We ran r2SCAN on Sn3ZnS4 in R-3m and found that its formation enthalpy is -0.43 eV per atom. When the lanthanum platinum gallium nitride LaPtGaN in P4/nmm (+1.2% uniaxial strain parallel to [100]) is calculated with MN12-L, the computed electronic band gap is 0.00 eV. We ran PBEsol+SOC on D03 Fe3Al ((111) in-plane biaxial strain of +2%) and found that its magnetization M is 1.48 μB per atom. Experimentally, unstrained Fe3Al (Fm-3m) has a saturation moment per atom of 1.3 μB. When NiGaSi2O6 in R3 (ordered R3 structure with 23% unlike-atom pairs) is calculated with vdW-DF2, the maximum spin magnetic moment on a single atom is 1.524 μ_B. When Sn5SiC4 in R3m (under an applied pressure of 2 GPa) is calculated with rev-vdW-DF2, the V/N is 16.9 Å^3/atom. We ran HSE06+D3(BJ) on C2H6Br5SeTa in Cmc21 and found that its computed electronic band gap is 2.90 eV. We ran HSE06 on the actinium oxide Ac2O3 in P-3m1 ((0001) in-plane biaxial strain of -2%) and found that its strain perpendicular to the (0001) plane is 2.359 %. When BS in P-3m1 is calculated with LDA, the C33 is 28.02 GPa, the C44 is 5.45 GPa and the Hill-averaged Poisson ratio is 0.207. We ran optB88-vdW on ScSiO in C2/m (on the lattice of LaSiO) and found that its computed electronic band gap is 0.00 eV. When CuIn2Bi in R3m (+2.4% biaxial strain in the (0001) plane) is calculated with SevenNet-0 (machine-learned potential), the V/N is 25.5 Å^3/atom. We ran PBEsol on Mo6NiGa intermetallic in Pm-3 and found that its reflectance at 589 nm is 62.45 %, its RI at 589 nm is 4.407, its 589 nm extinction coefficient is 4.208, its RI at 193 nm is 1.090 and its 193 nm extinction coefficient is 3.013. When HoY2O4I in P4/mmm (keeping the HoBi2O4I lattice) is calculated with r2SCAN, the magnetization M is 0.50 μB per atom.